{"formula": "CuPtAl6", "sg": "P4/mmm", "xc": "DFT (LDA)", "remark": "doubtful: it includes the strain energy of another functional's geometry", "mixing energy relative to CuAl3 and PtAl3 in the Pm-3m structure [meV atom⁻¹]": -6.962}